hafnium sesquioxide [C2/m, #12] (+1.5% strain applied along the [010] axis) was studied in r²SCAN, where its density of states within about 0.2 eV of the Fermi level equals 0.342 states/eV per atom, its energy relative to the unstrained cell equals 1.487 meV/atom and its uniaxial stress, positive in tension equals 2.319 GPa.
Within WC, In₂AlAs₂Sb [P-3m1, #164] is found to have a density of states within about 0.2 eV of the Fermi level of 0.473 states/eV per atom.